VRbTeO6 (#4) / r²SCAN (remark: without LO-TO splitting) / highest phonon wavenumber at q = 0 (without LO–TO splitting): 970 1/cm